Crystal; Case; Theory; Remark; Result
HfSiO4/Si(001) stack; "O atom (bonded to 2 Si at 1.64 Å with an angle of 143°; 4.1 Å from the defect's centre; 0.1 Å into the Si from the interface) at a Si dangling bond (backed by three Si) (charge -1; 0.2 Å into the Si from the interface) in a stack"; HSE06 ΔSCF; "atoms' shifts narrowly missed their lab check; one small model of the interface"; O 1s core-level shift relative to the same atom in the defect-free structure -0.37 eV
amorphous InGaZnO4 of low density (5.53 g/cm³); "O atom (neighbours Zn at 1.89 Å (which has 4 O), In at 2.18 Å (5 O), In at 2.20 Å (5 O), In at 2.24 Å (6 O); 2.63 Å from the defect) at interstitial H (charge -1; as H on metal; nearest metals In at 1.8 Å, In at 2.3 Å, Ga at 3.2 Å, Zn at 3.5 Å and Ga at 3.5 Å)"; HSE06 ΔSCF on r²SCAN geometries; "not checked against measurements; a learned potential made the glass; usually not the lowest form at this charge; without the cell's charged background, about 0.2 eV higher per unit of positive charge"; O 1s XPS binding energy shift vs. the mean over O atoms in the defect-free film -0.77 eV
amorphous In-Ga-Zn oxide (In:Ga:Zn = 1:2:1); "O atom (of a hydroxyl; neighbours Ga at 1.89 Å (which has 4 O), In at 2.31 Å (6 O); H at 1.003 Å; 1.0 Å from the defect) at interstitial H (charge -1; as a hydroxyl; nearest metals Ga at 2.3 Å, In at 2.5 Å, Ga at 2.6 Å, In at 2.8 Å and Ga at 2.9 Å)"; r²SCAN ΔSCF; "a learned potential made the glass; it may ionize in a larger cell; metals trap two of the electrons, and in HSE06 such forms are almost never as stable as charge +1; includes a lasting rearrangement of the glass; without the cell's charged background, about 0.2 eV higher per unit of positive charge"; O 1s XPS binding energy shift vs. the mean over O atoms in the defect-free film 1.09 eV
amorphous In-Zn-O with In:Zn = 1:1; O atom (neighbours Zn at 1.92 Å (which has 4 O), In at 2.15 Å (6 O), In at 2.18 Å (6 O), In at 2.26 Å (6 O)), defect-free quenched configuration #4; LAK ΔSCF on r²SCAN geometries; "not checked against measurements; a learned potential made the glass"; O 1s XPS binding energy shift vs. the mean over O atoms in the defect-free film -0.36 eV